Simulation summary

the insertion of CF2 into H3Si-NH2 | MP2 (PySCF, basis: jun-cc-pV(Q+d)Z) | insertion barrier 12.03 kJ/mol
As hop across Si-O-Si unit no. 1 (119°), along Si(IV)-O-Si(IV), in SiO₂ glass (model A) | PET-MAD (a learned potential) | formation energy relative to the atom in crystalline Si 3.95 eV
a Σ13(320) grain boundary in Rh with S in hole 1 and Si for its roomy atom and P for its tight atom | PET-MAD (a learned potential) | segregation energy per defect -1.27 eV | boundary energy -0.91 J/m² | excess volume 1.72 Å
As substituting for Si in plane 5 (site 1, 4 Si neighbors) at the a-Ti₀.₅₀Si₀.₅₀/Si interface, sample 11 | r2SCAN (VASP, unrelaxed, k points: 4) | segregation energy from the bulk -0.23 eV | shift of the electron barrier -0.567 eV
molybdenum Σ19(116) boundary with O incorporated interstitially at position no. 1 | r2SCAN (CP2K, on a learned potential's structure, mesh ang: 28, transmission mesh ang: 130) | specific resistance 0.903 fΩ m²
clean Σ9(221) boundary in copper | LDA (CP2K, unrelaxed, basis: double-ζ polarised, mesh ang: 28, transmission mesh ang: 130) | specific resistance 0.252 fΩ m²
O-covered Pd(111) prepared by dosing 1 L of O₂ at 700 K | r2SCAN (VASP) | adsorption energy of the last O atoms -1.59 eV | mean O adsorption energy -1.61 eV
O_ads on (0001)-oriented Hf | BEEF-vdW (VASP, free layers: 2, k points: 12, layers: 4, spin orbit: False) | O adsorption energy at 1/4 ML -5.99 eV | upright O vibration at 1/4 ML 431 cm⁻¹